compound  symmetry  case  measured  functional  remark  result
TiNi7  P4/mmm  -  -  r2SCAN  -  net spin moment 0.35 μB per atom
boron nitride  Fmm2  -  BN (phase not stated): formation enthalpy = -59.97 kcal/mol (298 K, crystalline, fluorine bomb calorimetry)  r2SCAN+rVV10  -  formation energy -1.41 eV/atom
AuY₃O  Pnma  temperature: 300  -  r2SCAN+rVV10  without scattering by electrons; metallic, and in good metals electrons carry most of the heat; the lattice part leaves out scattering by electrons, so may be too high  κL along the highest-κ direction at 300 K (r2SCAN, BTE) 3.23 W m⁻¹ K⁻¹; lattice contribution to the thermal conductivity at 300 K (directional average, single isotope per element, r2SCAN + BTE) 2.91 W m⁻¹ K⁻¹; lattice thermal conductivity κa at 300 K from r2SCAN BTE calculations 3.23 W m⁻¹ K⁻¹; lattice contribution to the thermal conductivity along b at 300 K (Boltzmann transport, r2SCAN meta-GGA) 2.56 W m⁻¹ K⁻¹; c-axis lattice thermal conductivity at 300 K from the Boltzmann transport equation with r2SCAN 2.95 W m⁻¹ K⁻¹
Rb3Ag3P2  R-3m  -  -  Boltzmann equation in r2SCAN  -  r2SCAN BTE coherent share of κ_lat at 300 K 15.18 %; maximum-to-minimum directional phonon thermal conductivity ratio at 300 K from the r²SCAN functional 1.08; r2SCAN phonon thermal conductivity κph in the direction of poorest heat conduction at 300 K 0.68 W m⁻¹ K⁻¹; r2SCAN average phonon linewidth-to-frequency ratio at 300 K 3.7 %; r2SCAN BTE lattice thermal conductivity at 300 K, averaged over x, y and z 0.72 W m⁻¹ K⁻¹
SnZnO₂  C2/m  -  -  HSE06  -  phonon MFP at 50% of cumulative κL at 300 K from the HSE06 Boltzmann transport equation 8.6 nm; isotropic average of κl at 300 K in the absence of isotopic disorder (HSE06 Boltzmann transport calculation) 2.29 W m⁻¹ K⁻¹; fraction of the scattering of heat-carrying phonons arising from four-phonon (4ph) processes in an HSE06 Boltzmann transport calculation at 300 K 24.2 %; lattice thermal conductivity (LTC) along the highest-LTC direction, HSE06-BTE, 300 K 4.38 W m⁻¹ K⁻¹
Cd3Te2S  Cmc21  temperature: 300  -  HSE06  -  c-axis lattice thermal conductivity at 300 K from the Boltzmann transport equation with HSE06 4.68 W m⁻¹ K⁻¹
Fe2GeO4  Fd-3m  -  optical gap = 2.3 eV (spinel, single crystal, approximate, optical absorption edge)  HSE06  -  computed bandgap energy 1.71 eV
LiN2  P63/mmc  -  -  HSE06  -  computed bandgap energy 0.00 eV